According to r2SCAN, rhombohedral PtZnO<sub>3</sub> (space group R-3) has a phonon contribution to the Helmholtz free energy (T = 50 K) of 68 meV/atom, a phonon contribution to the Helmholtz free energy (T = 100 K) of 66 meV/atom, a phonon contribution to the Helmholtz free energy (T = 200 K) of 57 meV/atom, a phonon contribution to the Helmholtz free energy (T = 298 K) of 41 meV/atom, a phonon contribution to the Helmholtz free energy (T = 600 K) of -45 meV/atom and a phonon contribution to the Helmholtz free energy (T = 1000 K) of -213 meV/atom.